Computed values

According to r2SCAN, a Cd_Zn center in CaZnAl in C2/m (1 in 12) has a density of states N(E) averaged over approximately EF ± 0.4 eV of 0.432 states/eV per atom.

According to LDA, a Hf_W center (site 2 of 3) in Ta₂NbW₃C₆ in Cm (1 in 6) has a density of states N(E) averaged over approximately EF ± 0.4 eV of 0.548 states/eV per atom.